DFT results

ZrSi2 in Cmcm, dissolved Au, rich limits set by the pure elements or spontaneous vacancies, ignoring other compounds; PBEsol on r²SCAN geometries (remark: not checked against measurements); activation energy for interstitial diffusion at equilibrium under Zr-rich conditions, referenced to the most stable site 4.66 eV; activation energy for interstitial diffusion at equilibrium under Si-rich conditions, referenced to the most stable site 3.52 eV
TaC in Fm-3m, dissolved Na, rich limits set by the pure elements or spontaneous vacancies, ignoring other compounds; PBEsol on r²SCAN geometries (remark: not checked against measurements); activation energy for interstitial diffusion at equilibrium under Ta-rich conditions, referenced to the most stable site 9.71 eV; activation energy for interstitial diffusion at equilibrium under C-rich conditions, referenced to the most stable site 10.14 eV
Nb4N3 in I4/mmm, #139, solute Mg atoms, rich limits from the elemental reference phases or the onset of spontaneous vacancy formation, neglecting secondary compound phases; RPBE on r²SCAN geometries (remark: not checked against measurements); activation energy for interstitial diffusion at equilibrium under Nb-rich conditions, referenced to the most stable site 8.81 eV; activation energy for interstitial diffusion at equilibrium under N-rich conditions, referenced to the most stable site 10.18 eV
TaN (tantalum nitride) in P-62m, #189, solute Re atoms, rich limits from the elemental reference phases or the onset of spontaneous vacancy formation, neglecting secondary compound phases; RPBE on r²SCAN geometries (remark: not checked against measurements; may not be converged with the cell's size; this route is in doubt); activation energy for interstitial diffusion at equilibrium under Ta-rich conditions, referenced to the most stable site 8.07 eV; activation energy for interstitial diffusion at equilibrium under N-rich conditions, referenced to the most stable site 10.04 eV
CoSi2 (cobalt disilicide) in Fm-3m, #225, solute Sb atoms, rich limits from the elemental reference phases or the onset of spontaneous vacancy formation, neglecting secondary compound phases; optB86b-vdW on r²SCAN geometries (remark: not checked against measurements; a lower, disordered structure isn't counted; this route is in doubt); activation energy for interstitial diffusion at equilibrium under Co-rich conditions, referenced to the most stable site 4.82 eV; activation energy for interstitial diffusion at equilibrium under Si-rich conditions, referenced to the most stable site 4.15 eV
Ta in Im-3m, dissolved Rh; DFT-r2SCAN (remark: this method missed its lab check); equilibrium Ea for interstitial diffusion, from the ground-state site 4.10 eV
V2N in P-31m, dissolved Mn, rich limits set by the pure elements or spontaneous vacancies, ignoring other compounds; RPBE on r²SCAN geometries (remark: not checked against measurements; this route is in doubt); activation energy for interstitial diffusion at equilibrium under V-rich conditions, referenced to the most stable site 3.88 eV; activation energy for interstitial diffusion at equilibrium under N-rich conditions, referenced to the most stable site 5.16 eV
Nb2N (diniobium nitride) in P-31m, #162, solute Li atoms, rich limits from the elemental reference phases or the onset of spontaneous vacancy formation, neglecting secondary compound phases; optB86b-vdW on r²SCAN geometries (remark: not checked against measurements); activation energy for interstitial diffusion at equilibrium under Nb-rich conditions, referenced to the most stable site 3.67 eV; activation energy for interstitial diffusion at equilibrium under N-rich conditions, referenced to the most stable site 5.24 eV
TiSi in Pnma, dissolved W, rich limits set by the pure elements or spontaneous vacancies, ignoring other compounds; DFT-r2SCAN (remark: not checked against measurements; this route is in doubt); activation energy for interstitial diffusion at equilibrium under Ti-rich conditions, referenced to the most stable site 5.58 eV; activation energy for interstitial diffusion at equilibrium under Si-rich conditions, referenced to the most stable site 7.19 eV
RhSi (rhodium silicide) in Pnma, #62, solute Na atoms, rich limits from the elemental reference phases or the onset of spontaneous vacancy formation, neglecting secondary compound phases; RPBE on r²SCAN geometries (remark: not checked against measurements); activation energy for interstitial diffusion at equilibrium under Rh-rich conditions, referenced to the most stable site 3.80 eV; activation energy for interstitial diffusion at equilibrium under Si-rich conditions, referenced to the most stable site 3.48 eV
MoC (molybdenum monocarbide) in P-6m2, #187, solute Rh atoms, rich limits from the elemental reference phases or the onset of spontaneous vacancy formation, neglecting secondary compound phases; PBEsol on r²SCAN geometries (remark: not checked against measurements); activation energy for interstitial diffusion at equilibrium under Mo-rich conditions, referenced to the most stable site 8.20 eV; activation energy for interstitial diffusion at equilibrium under C-rich conditions, referenced to the most stable site 8.65 eV
NiSi (nickel monosilicide) in Pnma, #62, solute Sb atoms, rich limits from the elemental reference phases or the onset of spontaneous vacancy formation, neglecting secondary compound phases; PBEsol on r²SCAN geometries (remark: not checked against measurements); activation energy for interstitial diffusion at equilibrium under Ni-rich conditions, referenced to the most stable site 5.83 eV; activation energy for interstitial diffusion at equilibrium under Si-rich conditions, referenced to the most stable site 4.64 eV
TaSi2 (tantalum disilicide) in P6222, #180, solute Os atoms, rich limits from the elemental reference phases or the onset of spontaneous vacancy formation, neglecting secondary compound phases; optB86b-vdW on r²SCAN geometries (remark: not checked against measurements); activation energy for interstitial diffusion at equilibrium under Ta-rich conditions, referenced to the most stable site 4.18 eV; activation energy for interstitial diffusion at equilibrium under Si-rich conditions, referenced to the most stable site 5.48 eV
TiC (titanium carbide) in Fm-3m, #225, solute Nb atoms, rich limits from the elemental reference phases or the onset of spontaneous vacancy formation, neglecting secondary compound phases; PBEsol on r²SCAN geometries (remark: not checked against measurements); activation energy for interstitial diffusion at equilibrium under Ti-rich conditions, referenced to the most stable site 11.83 eV; activation energy for interstitial diffusion at equilibrium under C-rich conditions, referenced to the most stable site 12.50 eV
ZrN (zirconium nitride) in Fm-3m, #225, solute Ir atoms, rich limits from the elemental reference phases or the onset of spontaneous vacancy formation, neglecting secondary compound phases; optB86b-vdW on r²SCAN geometries (remark: not checked against measurements); activation energy for interstitial diffusion at equilibrium under Zr-rich conditions, referenced to the most stable site 6.80 eV; activation energy for interstitial diffusion at equilibrium under N-rich conditions, referenced to the most stable site 7.14 eV
Hf in P63/mmc, dissolved Cr; PBEsol on r²SCAN geometries (remark: the same calculation in r2SCAN missed its lab check); equilibrium Ea for interstitial diffusion, from the ground-state site 1.40 eV